Computed values

crystal & space group & theory & net moment [μB/atom] \\
\hline
Ta5Cr4Rh & #123 & r2SCAN & 0.17 \\
TaFe4Co & F-43m & r2SCAN & 1.66 \\
Ra4NiRe2O12 & #166 & r²SCAN+U & 0.11 \\
La3Rh2Zn2Si4 & #71 & r2SCAN & 0.04 \\
Hf6Cr5Si7 & Pnma & r2SCAN & 0.00 \\
U2SbO2 & #139 & r2SCAN & 1.00 \\
Cs2MgV3F12 & #12 & r²SCAN+U & 0.39 \\
NaFeTi3O8 & #8 & r²SCAN+U & 0.00 \\
K2Ni2Mo3O12 & #14 & r²SCAN+U & 0.00 \\
Ba3In2NpO9 & #164 & r2SCAN & 0.00 \\
Ba3CaRh2O9 & #15 & r2SCAN & 0.27 \\
Cs2TaBr4F2 & #12 & r²SCAN+rVV10 & 0.00 \\
Sc6Mn2Sb & #71 & r2SCAN & 0.00 \\
Sr2CoPdO5 & #36 & r²SCAN+U & 0.00 \\
K4SrNp3O12 & #229 & r²SCAN+U & 0.00 \\
Sr2YCr3O8 & P4/mmm & r²SCAN+U & 0.24 \\
CaY7 & #225 & r2SCAN & 0.00 \\
Sr8Ni3N8 & #12 & r2SCAN & 0.00 \\
EuHgGeSe4 & #40 & r²SCAN+rVV10 & 0.00 \\
K3In3RhO8 & #166 & r2SCAN & 0.07 \\
MnCu3Zn12 & #123 & r2SCAN & 0.20 \\
Cs3La2NpSe6 & #12 & r²SCAN+rVV10 & 0.00 \\
AgTiWO6 & #15 & r2SCAN & 0.00 \\
Na2NpMoO6 & #14 & r2SCAN & 0.00 \\